Relaxed structures from a DFT study of the aqueous cleavage of the Si-O bond of Si(CH3)2-O in the ring Si(CH3)2O(SiH2O) (a cluster model of a low-k organosilicate) by HF with H3O⁺; 3 further explicit waters, its parts already together

They can include metastable forms and fragments. Learned potentials proposed many of the starting structures.

The reactants' complex (2 C, 1 F, 18 H, 6 O and 2 Si atoms, charge +1, singlet), relaxed in B3LYP-D4 in a continuum of water:
29
pbc="F F F"
C -1.947 -1.128 -1.717
Si -1.317 0.578 -1.471
C -2.324 1.668 -0.389
O -0.804 1.333 -2.907
Si 0.807 1.338 -2.455
O 0.356 0.578 -1.002
F -0.366 -2.539 1.475
O 1.076 1.072 1.488
O 3.139 -0.53 1.697
O -0.739 -0.163 2.73
O 1.39 -1.863 -0.023
H -1.265 -1.716 -2.35
H -2.941 -1.101 -2.194
H -2.052 -1.633 -0.743
H -3.329 1.805 -0.82
H -2.441 1.205 0.605
H -1.851 2.654 -0.269
H 1.365 2.683 -2.237
H 1.666 0.487 -3.294
H 0.387 -2.262 0.822
H 1.914 0.522 1.626
H 0.833 0.961 0.518
H 0.312 0.595 2.025
H 3.997 -0.199 1.385
H 3.305 -0.902 2.579
H -1.618 0.2 2.536
H -0.726 -1.06 2.323
H 2.116 -1.52 0.548
H 1.057 -1.064 -0.488

The products' complex (2 C, 1 F, 18 H, 6 O and 2 Si atoms, charge +1, singlet), relaxed in B3LYP-D4 in a continuum of water:
29
pbc="F F F"
C -1.236 0.319 -1.178
Si 0.421 0.696 -1.891
C 0.449 1.733 -3.412
O 1.431 1.327 -0.766
Si 1.989 1.385 0.771
O 1.031 0.499 1.786
F 1.092 -0.758 -2.293
O -2.05 -1.589 2.078
O -1.538 1.132 2.227
O 0.425 -2.041 1.682
O 0.78 -3.018 -0.658
H -1.149 -0.383 -0.335
H -1.71 1.244 -0.81
H -1.895 -0.127 -1.94
H -0.154 1.269 -4.208
H 1.479 1.863 -3.781
H 0.029 2.73 -3.197
H 3.324 0.763 0.834
H 1.998 2.801 1.193
H -1.936 1.637 1.497
H -2.009 -0.61 2.193
H 0.962 -2.304 -1.298
H -2.395 -1.94 2.914
H 0.578 -2.427 0.74
H -1.756 1.629 3.032
H -0.592 -1.947 1.844
H 0.775 -1.093 1.698
H 1.551 -3.606 -0.699
H 0.105 0.816 1.978

An intermediate (2 C, 1 F, 18 H, 6 O and 2 Si atoms, charge +1, singlet), relaxed in B3LYP-D4 in a continuum of water:
29
pbc="F F F"
C -1.258 -3.127 0.213
Si -1.214 -1.267 0.066
C -1.848 -0.383 -1.45
O -2.795 -1.014 1.066
Si -2.063 -0.119 2.205
O -0.592 -0.273 1.394
F 0.496 -1.312 -0.537
O 1.894 0.397 -1.68
O 3.457 0.746 0.403
O 1.047 1.582 1.2
O 0.453 2.537 -1.224
H -0.879 -3.425 1.206
H -0.636 -3.623 -0.547
H -2.291 -3.499 0.132
H -1.948 0.694 -1.229
H -2.853 -0.752 -1.708
H -1.191 -0.495 -2.325
H -2.009 -0.711 3.561
H -2.478 1.301 2.296
H 0.391 0.748 1.29
H 2.628 0.528 -1
H 1.351 1.249 -1.652
H 1.293 -0.322 -1.266
H 3.834 -0.063 0.788
H 4.174 1.401 0.404
H 0.775 2.059 0.362
H 1.978 1.252 1.032
H -0.48 2.48 -1.491
H 0.763 3.412 -1.51

An intermediate (2 C, 1 F, 18 H, 6 O and 2 Si atoms, charge +1, singlet), relaxed in B3LYP-D4 in a continuum of water:
29
pbc="F F F"
C 2.864 -1.573 0.269
Si 1.668 -0.159 0.436
C 1.493 0.842 1.995
O 2.718 1.083 -0.443
Si 1.754 1.391 -1.706
O 0.635 0.292 -1.024
F 0.294 -1.222 0.824
O -1.342 -0.794 -2.096
O -2.003 -0.247 1.355
O -3.513 -1.35 -0.447
O -1.829 2.182 0.613
H 2.637 -2.392 0.968
H 2.812 -1.977 -0.756
H 3.895 -1.228 0.435
H 1.105 0.247 2.836
H 2.462 1.281 2.277
H 0.795 1.677 1.817
H 1.176 2.746 -1.783
H 2.209 0.92 -3.029
H -2.118 -1.027 -1.534
H -0.216 -0.188 -1.417
H -1.231 2.687 1.189
H -1.076 -1.619 -2.532
H -2.651 -0.688 0.71
H -1.103 -0.664 1.185
H -4.346 -0.893 -0.653
H -3.753 -2.28 -0.298
H -1.41 2.206 -0.264
H -1.927 0.746 1.074
